Calculated properties

formula, system, functional, remark, result
AlN(10-10) with one NH2 on each surface Al atom and one H on each surface N atom, "Cl atom (in Cl3Hf; bonded to Hf; accepting an H bond from N; one of 3 alike) of the adsorbed product of the step N-H* + HfCl4 → N-HfCl3* + HCl, surface coverage 1.08 nm⁻²", r²SCAN ΔSCF on r²SCAN+rVV10 geometries, "its lab check passed, but had no case like this; the product may have lower forms", Cl 2p3/2 XPS binding energy referred to the vacuum level of the surface before adsorption and calibrated to a single measured peak 202.75 eV
the reaction CH2C* → CH2* + C* on Si/Ti-terminated C54-TiSi2(131) (axes a < b < c), -, harmonic transition-state theory on r²SCAN+rVV10//rev-vdW-DF2, the same calculation in rev-vdW-DF2 missed its lab check on barriers; the surface itself rearranges, "300 °C reverse rate constant per site at unit coverages, log10(k/s⁻¹) 0.5"
otherwise H-terminated Ge(001)-(2×1), "reaction Si2H6(g) → Si2H5* + H* (dissociative adsorption) at the two atoms of one dimer (bare Ge and bare Ge), 2.56 nm² supercell", r²SCAN+rVV10, not checked against measurements, adsorption energy of the reactant before it reacts (negative values mean binding) -0.48 eV; energy of the product relative to the separated reactants -1.80 eV
amorphous InGaZnO4 of low density (5.53 g/cm³), "Ga atom (bonded to 4 O at 1.80 to 1.91 Å) (the higher in coupling of 2 such), defect-free, quenched sample 5", LAK on r²SCAN geometries, such values missed their lab check; a learned potential made the glass, ⁷¹Ga quadrupole coupling constant (C_Q) 19.7 MHz
bare Cu(111), "surface Cu atom (bonded to 9 Cu, and to C of the adsorbate; 0.1 Å above the adsorbate-free surface's top heavy atom; one of 6 alike) beside reacted InMe3 (split into CH3In (on Cu) and 2 × CH3 (on Cu)), coverage 1.14 per nm²", r²SCAN on r²SCAN+rVV10 geometries, other products may be lower, Q_Bader of Cu (ground state) 0.13 e; Bader charge of Cu with the core hole (hole charge included) 0.63 e; range of initial-state Cu 2p3/2 core-level shifts among like atoms (max − min) 0.08 eV
a-SiO2, "one H2 molecule, at one cell's limiting aperture, a ring window of 9 Si and 9 O atoms, centered 2.25 Å from the closest atom of the undeformed glass, nearest contact H–O 2.18 Å", PBE0-D3(BJ) on r²SCAN+rVV10 geometries, not checked against measurements; a learned potential made the glass, "permeation barrier (highest point on the lowest-barrier path through the glass, relative to the free gas) 0.28 eV; activation energy for diffusion, from the most stable site to the top of the easiest path through the glass 0.41 eV"
"hydroxylated monoclinic HfO2(-111), with 2.3 terminal OH and 2.3 bridging OH per nm²", "C atom (bonded to O and 2 C) of intact adsorbed hexafluoroacetylacetone (enol), coverage 0.76 per nm²", HSE06 ΔSCF on r²SCAN+rVV10 geometries, "not checked against measurements; at best metastable, as a reacted form is lower; a bond of the surface opens", "ΔEB(C 1s) vs. C bonded to O and 2 C in Hhfac(g) (heavy-neighbor distances 1.23, 1.43 and 1.54 Å) -2.39 eV"
coincidence interface of Pnma NiSi(010) with Ta-terminated WC-type TaN(0001), "lattices matched 5:19 by surface cells, in-plane rotation 7.4°, TaN lattice strained to fit by 3.5% and -3%", r²SCAN, "this method missed its lab check; an idealized interface; the partner is strained, as a thick film wouldn't be; a lower structure may exist", "W_adh 4.51 J m⁻²; separation energy of the interface, with interfacial atoms staying on their original sides 4.55 J m⁻²"
"lanthanum-doped zinc blende AlN, 16.7 at.% on the cation sublattice", "relaxed lattice parameters and positions (zero stress), one Al40La8N48 SQS, no configurational averaging", HSE06 on r²SCAN+rVV10 geometries, not checked against measurements, "valence-band maximum relative to that of the wurtzite phase, aligned at the anions -0.49 eV; lowest unoccupied level relative to that of the wurtzite phase, aligned at the anions 0.35 eV"
cyclic adsorbate cyclo[CH(CH2CH3)CH2CH2CH2CH2] on a Rh(211) slab, -, rev-vdW-DF2, this method missed its lab check on binding energies, "harmonic-oscillator adsorption free energy at 10 Pa, 200 °C 0.23 eV; harmonic-oscillator adsorption free energy at 10 Pa, 300 °C 0.49 eV; harmonic-oscillator adsorption free energy at 10 Pa, 400 °C 0.75 eV"
slab of GaN with SiO2-covered polar faces, N atom (bonded to 4 Ga at 1.91 to 2.08 Å; 2.3 Å from the defect's centre; 3.3 Å into the GaN from the interface at the N face (000-1) of GaN) at interstitial H (charge -1; 2.0 Å into the GaN from the interface at the N face (000-1) of GaN) in a stack, PBEsol ΔSCF on HSE06 geometries, atoms' shifts narrowly missed their lab check; one small model of the interface, ΔEB(N 1s) relative to the same atom in the defect-free system -0.74 eV; initial-state N 1s binding energy shift relative to the same atom in the defect-free structure -0.71 eV; final-state contribution to the N 1s core-level shift relative to the same atom without the defect -0.03 eV
amorphous In-Ga-Zn-O (In:Ga:Zn = 1:2:1), "H atom (of a hydroxyl; nearest O at 1.006 and 1.55 Å; its O has Ga at 1.86 Å (which has 5 O), In at 2.14 Å (6 O), In at 2.61 Å (4 O)) at interstitial H (charge -1; as a hydroxyl; nearest metals Ga at 2.3 Å, In at 2.4 Å, Ga at 2.6 Å, Zn at 2.6 Å and In at 2.6 Å)", HSE06 on r²SCAN geometries, "such values missed their lab check, which had only other elements; a learned potential made the glass; metals trap two of the electrons, and in HSE06 such forms are almost never as stable as charge +1; includes a lasting rearrangement of the glass", ²H quadrupole coupling C_Q (eQV_zz/h) 0.172 MHz; EFG tensor asymmetry 0.07
c-BP, "La_B defect, neutral, La relaxed off-center", r²SCAN, "rough, as an atom is too loosely held to be harmonic", k_stretch(La–P) for the 3 nearest P neighbouring La or its starting site 12.1 eV/Å²; k_stretch(La–B) for the 2 nearest B neighbouring La or its starting site 3.1 eV/Å²; k_stretch(La–P) for the 4th closest P to La among those adjacent to it or to its initial site 7.9 eV/Å²
gas-phase dissociative ionization e⁻ + Mo(PMe3)2 → Mo(PMe3) + PMe3⁺ + 2 e⁻, -, PBE0-D3(BJ)//ωB97X-D3(BJ), not checked against measurements; a ground state's spin is unsure, 0 K thermochemical threshold energy 8.45 eV
amorphous In-Ga-Zn-O (In:Ga:Zn = 3:2:1), "O atom (bonded to 2 In and 1 Ga at 1.83 to 2.20 Å), no defects, quench #2", r²SCAN, such values missed their lab check; a learned potential made the glass, nuclear quadrupole coupling constant C_Q of ¹⁷O 4.97 MHz; EFG tensor asymmetry 0.58
Cu atom inserted into amorphous LaAlO3, averaged over the lowest-energy site in each cell, r²SCAN+rVV10 on r²SCAN geometries, not checked against measurements; a learned potential made the glass, (2+/+) CTL above the VBM 1.35 eV; (+/-) CTL above the VBM 3.22 eV